Simulation summary

[r2SCAN+rVV10] CdI2-type ZrTe₂: crystallographic density Dx = 6.20 g/cm³, energy relative to the most stable decomposition products = -72 meV atom⁻¹, cohesive energy = 4.72 eV atom⁻¹, N(EF) = 0.20 per eV per atom [measured: density 6.38 g/cm³, cohesive energy 4.58 eV per atom (heats of formation)]
[derived from HSE06, and from the study of self-trapping (r2SCAN, with the carrier's self-interaction removed), with any spin-orbit correction] BiSc3(BO3)4 [R-3]: theoretical band gap (including any spin-orbit correction) minus the self-trapped electron level depth = 2.82 eV
[r2SCAN meta-GGA] MgAl2ZrN4 [R-3m]: crystallographic density Dx = 4.18 g/cm³, energy relative to the most stable decomposition products = 185 meV atom⁻¹, cohesive energy = 5.65 eV atom⁻¹
[BEEF-vdW] V2Re [I4/mmm]: volume per atom = 14 Å³/atom
[r2SCAN meta-GGA] PdTl2 [I4/mcm]: magnetic moment per atom = 0.0 μ_B/atom
[r2SCAN+rVV10] Li₂ZnSe₂ (lithium zinc selenide) [Pmn2₁]: ΔHf = -1.1 eV atom⁻¹
[r2SCAN meta-GGA] Cd₁₅SnTe₁₆ (cadmium tin telluride) [I4̄3m]: theoretical VBM–CBM gap = 0.7 eV
[r2SCAN meta-GGA] TiAl₃ intermetallic [R3̄m]: shear modulus = 69 GPa, Young modulus = 170 GPa [measured: TiAl3 (tI8, I4/mmm): shear modulus 93 GPa (polycrystal, average of single-crystal constants); TiAl3 (I4/mmm): Young's modulus 220 GPa (nanoindentation)]
[HSE06 hybrid DFT] Ag₄Bi₂O₅ (silver bismuth oxide) [Pnna]: magnetic moment per atom = 0.0 μ_B/atom
[r2SCAN meta-GGA] NdY₂Ta₃O₁₂ (neodymium yttrium tantalum oxide) [C2/c]: crystallographic density Dx = 7.73 g/cm³, energy relative to the most stable decomposition products = 8 meV atom⁻¹
[r2SCAN+rVV10] (011̄)-oriented LiCa₂IBr₂ClF surface [P1]: E_surf = 0.1 J m⁻²
[DFT (PBEsol)] alpha-quartz SiO₂: crystallographic density Dx = 2.60 g/cm³, energy relative to the most stable decomposition products = -318 meV atom⁻¹ [measured: density 2.65 g/cm³ (β-quartz (low-temperature, trigonal), 298 K)]
[r2SCAN meta-GGA] BaCuSeCl [P4/nmm]: theoretical smallest direct gap = 0.77 eV, theoretical band gap in the presence of spin-orbit coupling = 0.76 eV
[r2SCAN meta-GGA] Li4Sr2CaSi2N6 [C2/m]: volume per atom = 12 Å³/atom
[HSE06 hybrid DFT] LaH₃ (lanthanum hydride) [Pm3̄m]: theoretical VBM–CBM gap = 3.2 eV [measured: LaH3 (Fm-3m): optical gap 1.87 eV]
[DD-r2SCANH with spin-orbit coupling] CaThGe₃O₉ [R3̄]: theoretical VBM–CBM gap = 7.3 eV
[r2SCAN meta-GGA] TiVMo intermetallic [P3m1]: ΔHf = -0.1 eV atom⁻¹
[r2SCAN0] BaCa₂₃Zr₄O₃₂ (barium calcium zirconium oxide) [Cmmm]: crystallographic density Dx = 3.66 g/cm³, energy relative to the most stable decomposition products = 46 meV atom⁻¹
[DFT (PBEsol)] TaB [Cmcm], (130) surface: E_vac − EF = 4.7 eV [measured: TaB (Cmcm): work function 2.89 eV]
[HSE06 hybrid DFT] LiAgF6 [P-31c]: theoretical VBM–CBM gap = 3.6 eV
[r2SCAN meta-GGA] L12 ScAl₃ [Pm3̄m]: crystallographic density Dx = 3.06 g/cm³, energy relative to the most stable decomposition products = -83 meV atom⁻¹, cohesive energy = 4.18 eV atom⁻¹, N(EF) = 0.30 per eV per atom [measured: density 3.032 g/cm³ (X-ray density)]
[r2SCAN meta-GGA] WRu₂Os intermetallic [Pmmn]: bulk modulus B = 353 GPa
[r2SCAN meta-GGA] Mn3PtB4 [Pmmm]: crystallographic density Dx = 8.80 g/cm³, energy relative to the most stable decomposition products = 37 meV atom⁻¹, cohesive energy = 5.42 eV atom⁻¹, N(EF) = 0.29 per eV per atom
[HSE06 hybrid DFT] LiAgCaZrF₈ [C2]: theoretical smallest direct gap = 5.69 eV, crystallographic density Dx = 4.23 g/cm³